First-principles data

At the DFT (r2SCAN) level, C(O)-C(O) in quartz (silicon(IV) oxide) (P3_221) (charge 0, atom: Si with 3 O at 1.60 to 1.63 Å and 1 C at 1.86 Å, 1.9 Å from the defect) shows a Bader charge of Si (ground state) of 3.11 e and a change in the Bader charge of Si (from the perfect crystal) of -0.12 e.
At the r²SCAN on r²SCAN+rVV10 geometries level, a surface Si atom (bonded to 4 Ni and Si, and to Al of the adsorbate; 0.1 Å above the adsorbate-free surface's top heavy atom) beside reacted AlH3(NMe3) (split into C3H11AlN (on Ni and Si) and H (on Si)) on pristine (010) facet of Pnma NiSi (smallest lattice constant b) (areal coverage of 0.89 per square nanometer) (remark: the thin slab distorts; the surface is metastable, as it has a lower form; other products may be lower) shows a Bader charge of Si (ground state) of -0.32 e and a Bader charge of Si (with the core hole, counting its charge) of -0.93 e.
According to r²SCAN on r²SCAN+rVV10 geometries, a surface Si atom (bonded to 3 Si, and to Al of the adsorbate; 0.2 Å below the adsorbate-free surface's top heavy atom; one of 2 alike) beside reacted AlMe2Cl (split into CH3AlCl (on Si) and CH3 (on Si)) on bare Si(100), with buckled dimers (p(2×2)) (coverage 0.85 per nm²) (remark: other products may be lower) has a Bader charge of Si (ground state) of -0.32 e, a Bader charge of Si (with the core hole, counting its charge) of -1.43 e and a range of the initial-state Si 2p3/2 shifts over the like atoms (highest less lowest) of 0.26 eV.
At the r²SCAN on r²SCAN+rVV10 geometries level, a surface Si atom (bonded to 3 Co and 3 Si, and to N of the adsorbate; 0.1 Å below the adsorbate-free surface's top heavy atom) beside intact adsorbed NH3 on adsorbate-free (111) surface of CoSi2 with Si/Co/Si as its top three atomic layers (areal coverage of 0.91 per square nanometer) shows a Bader charge of Si (ground state) of 0.86 e and a Bader charge of Si (with the core hole, counting its charge) of 0.00 e.